Computed values

a-SiCN:H with 39 at.% H (modeled as Si<sub>36</sub>N<sub>22</sub>C<sub>28</sub>H<sub>54</sub>), reaction Si-H + H2 → Si-H + H2 of one molecule with one Si-H bond, single typical site, bond length 1.49 Å, target Si coordination: 1 H, 1 N, 2 C, leaving H coordination: 1 Si
functional: transition-state theory on r²SCAN+rVV10
remark: not checked against measurements; the glass is a bond-switching model; other bonds change too; no tunnelling or back reaction
pre-exponential factor including the ZPE term at 900 °C (log10 of the value in s⁻¹): 12.1